Simulation summary

Compound & Space group & Functional & Remark & Energy relative to the composition-weighted average of B$_2$AsSb and B$_2$AsBi in their P$\bar{4}$m2 forms [meV per atom] \\
\hline
B$_4$As$_2$BiSb & P$\bar{4}$2m & DFT (PBEsol) & doubtful: it includes the strain energy of another functional's geometry & 3.182 \\